r2SCAN ΔSCF on r2SCAN+rVV10 geometries gives a surface Cu atom (bonded to 9 Cu, and to Al of the adsorbate; level with the adsorbate-free surface's top heavy atom; Cu-Cu 2.47 to 2.57 Å, Cu-adsorbate Al 2.83 Å) beside the adsorbed product of the step AlMe3 → AlMe2* + Me* on bare Cu(111) (coverage 1.14 per nm²) (remark: its lab check passed, but had no case like this; the product may have lower forms) a Cu 2p3/2 core-level binding energy relative to EF (calibrated against one experimental peak) of 932.62 eV, a binding energy offset of the copper 2p3/2 photoemission peak from the substrate's own peak of -0.19 eV, a Cu 2p3/2 XPS shift due to initial-state effects, measured from the substrate's own peak of -0.28 eV and a relaxation contribution to the Cu 2p3/2 chemical shift with respect to the substrate peak of 0.09 eV.